1. Pt$_{2}$Al$_{3}$ (P$\bar{3}$m1), isolated 1.06 nm thick (01$\bar{1}$2) slab, 15-layer slab at 300 K, current in the [01$\bar{1}$$\bar{1}$] direction: PBEsol on rescaled r²SCAN geometries (remark: not checked against measurements) ballistic electrical conductance per unit transverse length 3.36 G₀/nm, Sharvin conductance per unit area 0.247 ×10¹⁵ S/m², specific ballistic conductance (G/A) divided by its bulk value 0.553, conductivity relative to bulk at the same constant relaxation time 0.280
2. the gas-phase protolysis GaF2I + HI → GaFI2 + HF: ωB97X-D3(BJ) new Ga–I bond length in the first product 2.43 Å, Mayer bond order between the newly bonded Ga and I atoms in the first product 1.19, Hirshfeld charge q(Ga) in the first product 0.46 e, distance between the newly bonded H and F atoms in the second product 0.93 Å, Mayer bond order (MBO) of the newly formed H–F bond in the second product 0.97
3. perovskite SrTiO3 with 4 Ba for Sr in 8 formula units, one quasi-random cell, (110) film clamped to the lattice of SrRuO3, space group Ama2, pseudocubic axes a ≤ b: PBEsol on r²SCAN+rVV10 geometries (remark: not checked against measurements; functionals give different space groups; for one orientation of the dopants) mean Born effective charge Z*$_{aa}$ of Ti 6.65 e, mean Born effective charge Z*$_{bb}$ of Ti 6.65 e, average Born effective charge of Ti along the c axis 7.16 e, mean Born effective charge Z*$_{aa}$ of O -3.11 e, mean Born effective charge Z*$_{bb}$ of O -3.11 e, average Born effective charge of O along the c axis -3.27 e
4. wurtzite ZnO (P63mc), Al on Zn's site, charge +1, C3v symmetry, local vibrational mode: the 2nd highest of 5, mainly a stretch of O-Al: HSE06 at r²SCAN's lattice (remark: its lab check passed, but had no case like this) harmonic wavenumber ν̃ 688 cm⁻¹
5. W (Pm$\bar{3}$n), Mo impurity: optB86b-vdW on r²SCAN geometries (remark: the same calculation in r2SCAN missed its lab check on differences between solutes) equilibrium vacancy-mechanism diffusion activation energy Q, measured from its lowest-energy site 6.30 eV
6. nitrogen substituting for oxygen near the interface of amorphous HfO$_{2}$ on amorphous InGaZn$_{4}$O$_{7}$, 2.7 Å into the a-InGaZn$_{4}$O$_{7}$ from interface 1: HISS (remark: one site in one model; a metastable level in HSE06; the glass itself may hold the carrier; includes a wider rearrangement of the stack; an unsure charge correction; its depth differs with its charge; the same calculation in HSE06 missed its lab check) Fermi level above the amorphous InGaZn$_{4}$O$_{7}$ VBM at which charge states +4 and +3 have equal formation energy 3.00 eV
7. clean Mo(110), band of the C-H stretch of CH2 bonded to two Mo and N (the higher in wavenumber of 2 such; one mode per cell) at the reacting site after the step NMe2* → MeN=CH2* + H* (earlier: NMe2 is adsorbed alone), 1.1 nm² per periodic cell: r²SCAN+rVV10 (remark: the product may have lower forms) average length of the stretching bonds 1.100 Å, interatomic force constant along the bond axis, from the Cartesian Hessian 28.4 eV/Å²
8. amorphous oxide with a metal composition of In:Ga:Zn = 2:3:1, Ga atom (neighbours O at 1.82, 1.83, 1.85 and 1.93 Å; nearest metal In at 3.03 Å; 2.91 Å from the defect) at interstitial H (charge +1; as a hydroxyl; nearest metals Ga at 2.4 Å, Ga at 2.5 Å, Ga at 2.9 Å, Ga at 2.9 Å and In at 3.4 Å): HSE06 ΔSCF on r²SCAN geometries (remark: not checked against measurements; a learned potential made the glass; without the cell's charged background, about 0.2 eV higher per unit of positive charge) ΔE$_{B}$(Ga 2p) with respect to the pristine-film Ga average 0.15 eV
9. GaSb (F-43m), in tension along [111], other stresses relaxed: DFT (r2SCAN) small-strain Young's modulus 102 GPa
10. HfO2 (Pca21), Co migration by the interstitial mechanism, path: the lowest for long-range travel along one line, charge 0: DFT (r2SCAN) (remark: the supercell may bias an open shell's anisotropy; a doubtful electronic state; not checked against measurements) E$_{m}$(ΔV/V$_{0}$ = -1.5%, hydrostatic strain) 1.683 eV, E$_{m}$(ΔV/V$_{0}$ = +1.5%, hydrostatic strain) 1.476 eV, hopping barrier for (001) biaxial strain of -2% 1.809 eV, hopping barrier for (001) biaxial strain of +2% 1.339 eV, diffusion barrier under uniaxial [100] loading, strain -1% 1.642 eV, diffusion barrier under uniaxial [100] loading, strain +1% 1.526 eV
11. Ge(100)-(2×1), with one Cl on each dimer atom, after replacing 3.1 Cl per nm² by F, 1.28 nm² cell: r²SCAN+rVV10 (remark: this method missed its lab check on level shifts) vacuum-referenced VBM of the slab's upper half -6.72 eV, E$_{LUMO}$ − E$_{vac}$ for the upper half of the slab -5.38 eV
12. gamma-InSe (R3m), interstitial C: hybrid DFT (HSE06) distance between C and its nearest neighbor Se in the +1 charge state 1.76 Å, distance between C and its nearest neighbor Se in the -1 charge state 1.85 Å
13. diffusion of the pair of substitutional Zn and a vacancy on Ni sites along the Σ5 (310)[001] symmetric tilt grain boundary in CsCl-type NiAl: RPBE (remark: not checked against measurements; a lower path may exist) migration energy along [001] 1.36 eV, migration energy along [1$\bar{3}$0] 3.35 eV, minimum migration barrier over directions, relative to the bulk value -1.05 eV, migration barrier in the easiest direction minus the bulk's, plus the segregation energy -2.17 eV
14. HfSiO$_{4}$ (I4$_{1}$/amd), silicon-on-hafnium antisite defect paired with an oxygen vacancy, charge 0, atom: O with 2 Si at 1.67 to 1.71 Å and 1 Hf at 2.19 Å, 1.7 Å from the defect: r²SCAN ΔSCF (remark: such values missed their lab check) ΔE$_{B}$(O 1s) relative to the perfect crystal 1.49 eV, initial-state contribution to the O 1s core-level shift relative to the perfect crystal 1.14 eV, core-hole screening component of the oxygen 1s XPS chemical shift vs. the defect-free crystal 0.35 eV
15. decomposition of surface-bound N$_{2}$H$_{4}$ to surface-bound NH$_{2}$NH and hydrogen adatom on Ir(100): harmonic transition-state theory on optB88-vdW//rev-vdW-DF2 (remark: the same calculation in rev-vdW-DF2 missed its lab check on barriers) 200 °C forward rate constant, log10(k/s⁻¹) 7.7, 300 °C forward rate constant, log10(k/s⁻¹) 8.7, 400 °C forward rate constant, log10(k/s⁻¹) 9.3, log10 of the reverse rate constant in s⁻¹ at 300 °C, per site at unit coverages 4.6, log10 of the reactive uptake coefficient per gas-surface collision at T = 300 °C 0.0
16. underdense amorphous InGaZnO$_{4}$ of density 5.53 g/cm³, O atom (neighbours Ga at 1.87 Å (which has 5 O), Ga at 1.90 Å (5 O), Zn at 1.93 Å (4 O)), quenched structure 7, no defects, broadening of 1 eV, energy axis shifted so the ZnO peak matches experiment: LAK with a full core hole on r²SCAN geometries (remark: such values missed their lab check; a learned potential made the glass) X-ray absorption onset E$_{onset}$ at the O K edge (0.25 Mb criterion) 532.32 eV, centroid energy of the O K-edge absorption spectrum between 528 and 548 eV 538.71 eV, O K-edge XANES peak energy (peak 1 of 2) 535.0 eV, energy position of oxygen K-edge XANES peak 2 of 2 538.7 eV